Calculated properties

According to DFT (PBEsol), tetragonal Al₄Ni₅Hf (P4/mmm) has an electrical resistivity at 300 K of 12.2 uOhm cm.

At the r2SCAN meta-GGA level, trigonal Nb₂Ta₃HfC₆ (P3m1) shows an electrical resistivity at 300 K of 30.1 uOhm cm.

At the r2SCAN meta-GGA level, Zr6GaSi (Pm-3) (remark: doubtful) shows an electrical resistivity at 300 K of 97.4 uOhm cm.

At the DFT (PBEsol) level, hexagonal Nb₄B₂SnSb (P6̄m2) (with the lattice vectors of Nb₄B₂SnAs) shows an electrical resistivity at 300 K of 18.5 uOhm cm.